First-principles data

Calculations on ZnHgCdTe3 (space group #156) (-1.2% (0001) biaxial strain) with Stillinger-Weber (force field) yield a strain-induced change in total energy of 2.466 meV per atom and a mean biaxial stress (tension positive) of -1.045 GPa.
Calculations on HfWVC3 (space group P3m1) with PET-OMat-S (machine-learned potential) (remark: without LO-TO splitting) yield a top zone-centre optical mode of 660 cm^-1.
With rev-vdW-DF2, we obtain for WPtSe4 (space group #10) a ρ_calc of 8.913 g/cm³, a ⟨dNN⟩ of 2.542 angstrom, a unit-cell edge length a of 5.560 angstrom, a b-axis lattice constant of 3.547 angstrom, a cell parameter along the c axis of 6.567 angstrom and a conventional-cell β of 91.82 °.
Calculations on ordered MoSe1.5Te0.5 (space group #187) (P3m1 atomic arrangement with 15% mixed pairs) with r²SCAN+D3(BJ) yield a ρ_calc of 7.124 g/cm³, a ⟨dNN⟩ of 2.562 angstrom, a unit-cell edge length a of 3.358 angstrom and a cell parameter along the c axis of 26.56 angstrom.